Calculated properties

When the (001) surface plane of tetragonal AgCuSn (space group I4/mmm) (19.2 Å thick film) is calculated with GGA-PBE, the work function φ is 4.34 eV. When a Sb substitutional (Sb_{P}) in a sheet of P (Sb doping level: 12.5%) is calculated with r²SCAN (remark: doubtful), the CBM depth below vacuum is 4.30 eV. We ran r²SCAN on half-Heusler ScPdSb (space group F-43m) and found that its cell volume per atom is 21.3 Å^3/atom. When substitutional N on the O site (N_{O}) in stishovite (SiO2) (space group P4_2/mnm) (N doping level: 25%) is calculated with PBEsol+D3(BJ), the total magnetic moment per cell is 0.966 μB and the max. atomic spin moment ms is 0.542 μB.